First-principles data

the reaction Ru(CH2CHCHCH2)(PhEt)* → Ru(PhEt)* + CH2CHCHCH2* on Ru(0001) precovered with 10.1 H per nm², 1.59 nm² cell, PhEt: ethylbenzene; rev-vdW-DF2 (remark: this method missed its lab check on clean surfaces' barriers; the barrier may be far too high, as the path may not begin at the reactant's lowest pose; the search may have missed a lower arrangement of the layer; the saddle is mainly another motion than the bond's breaking); activation barrier relative to the adsorbed reactant: 1.73 eV; energy of the activated complex relative to the reactant in the gas phase: -1.11 eV; TS energy shift, covered minus clean surface, gas-referenced: 1.77 eV
the reaction RuO4* → RuO3* + O* on Ru/Si-terminated CsCl-type RuSi(110); rev-vdW-DF2 (remark: this method missed its lab check; the surface itself rearranges; a reactant or product has no intact minimum); activation barrier relative to the adsorbed reactant: 0.89 eV; energy of the activated complex relative to the reactant in the gas phase: -3.86 eV
elementary step MoOI3* + * → MoOI2* + I* on Mo(110); RPBE//rev-vdW-DF2 (remark: the barrier may be too low, as DFT didn't follow the whole path); activation barrier relative to the adsorbed reactant: 0.15 eV
decomposition of adsorbed CH3NCCH2 to adsorbed CH3N and adsorbed CH2C on Al/Sc-terminated Al3Sc(111); r²SCAN+rVV10//rev-vdW-DF2 (remark: the same calculation in rev-vdW-DF2 missed its lab check); activation barrier relative to the adsorbed reactant: 1.08 eV; energy of the activated complex relative to the reactant in the gas phase: -1.65 eV
the reaction Si3H8* → SiH3SiH2SiH2* + H* on Si-terminated tetragonal MoSi2(112) precovered with 12.1 O per nm², 1.24 nm² cell; rev-vdW-DF2 (remark: this method missed its lab check on clean surfaces' barriers; the surface itself rearranges; the layer has a lower arrangement that the search missed; may include a further rebuilding of the surface; the saddle is mainly another motion than the bond's breaking); activation barrier relative to the adsorbed reactant: 0.75 eV; reverse barrier referenced to the products adsorbed separately: 0.99 eV
formation of CHCHCHC* and an adsorbed hydrogen atom from CH2CHCHC* on silicon-terminated C49-type TiSi2(021) (Miller indices for a < c < b); r²SCAN+rVV10//rev-vdW-DF2 (remark: the same calculation in rev-vdW-DF2 missed its lab check); activation barrier relative to the adsorbed reactant: 1.00 eV
reaction RuCp2* → Ru(cyclo[CCHCHCHCH])(Cp)* + H* on Al-terminated RuAl(100) precovered with 5.0 C2H5 per nm², 1.61 nm² surface supercell; rev-vdW-DF2 (remark: this method missed its lab check on clean surfaces' barriers); activation barrier relative to the adsorbed reactant: 2.05 eV; energy of the activated complex relative to the reactant in the gas phase: 1.58 eV; TS energy shift, covered minus clean surface, gas-referenced: 1.17 eV
reaction Ir(cyclo[CH2CH2CHCHCH2CHCHCH])(EtCp)* → Ir(EtCp)* + cyclo[CH2CH2CHCHCH2CHCHCH]* on Al/Ir-terminated IrAl(110); optB88-vdW//rev-vdW-DF2 (remark: the same calculation in rev-vdW-DF2 missed its lab check); activation barrier relative to the adsorbed reactant: 0.75 eV
SiO* → O* + Si* on Rh(211); RPBE//rev-vdW-DF2; activation barrier relative to the adsorbed reactant: 1.39 eV; energy of the activated complex relative to the reactant in the gas phase: -1.89 eV
reaction O2* → 2 O* on Ni-terminated δ-Ni2Si(100) (axes b < a < c); optB88-vdW//rev-vdW-DF2 (remark: the same calculation in rev-vdW-DF2 missed its lab check; it probably has a faster way to split); activation barrier relative to the adsorbed reactant: 0.09 eV; energy of the activated complex relative to the reactant in the gas phase: -1.76 eV
decomposition of adsorbed Ti(NH)I to adsorbed TiI and adsorbed NH on N/Ti-terminated TiN(100); optB88-vdW//rev-vdW-DF2 (remark: the same calculation in rev-vdW-DF2 missed its lab check); activation barrier relative to the adsorbed reactant: 2.51 eV
CH3CH2CHC* → CH3CHCHC* + H* on Co/Si-terminated CoSi(100); rev-vdW-DF2 (remark: this method missed its lab check); activation barrier relative to the adsorbed reactant: 0.52 eV
decomposition of adsorbed Ni(CH3NC(CH2)NCH3) to an adsorbed Ni atom and adsorbed CH3NC(CH2)NCH3 on the Si-terminated (111) surface of NiSi2; RPBE//rev-vdW-DF2; activation barrier relative to the adsorbed reactant: 0.87 eV
the reaction BHCl* → BCl* + H* on W(110); optB88-vdW//rev-vdW-DF2 (remark: the same calculation in rev-vdW-DF2 missed its lab check); activation barrier relative to the adsorbed reactant: 0.23 eV
reaction Al(CH3)2Cl* → Al(CH3)2* + Cl* on Al-terminated θ-CuAl2(001) precovered with 15.7 Al per nm², 1.46 nm² surface supercell; optB88-vdW//rev-vdW-DF2 (remark: the same calculation in rev-vdW-DF2 missed its lab check on clean surfaces' barriers; the surface itself rearranges); activation barrier relative to the adsorbed reactant: 0.28 eV; reverse barrier referenced to the products adsorbed separately: 0.14 eV; energy of the activated complex relative to the reactant in the gas phase: -0.97 eV; TS energy shift, covered minus clean surface, gas-referenced: 0.00 eV
splitting of adsorbed SiI3CH3 into adsorbed SiI2CH3 and one iodine adatom on the silicon-terminated (210) face of TiSi (axis lengths b < c < a); rev-vdW-DF2 (remark: this method missed its lab check; an adsorbate has partly split; the saddle is mainly another motion than the bond's breaking); activation barrier relative to the adsorbed reactant: 0.02 eV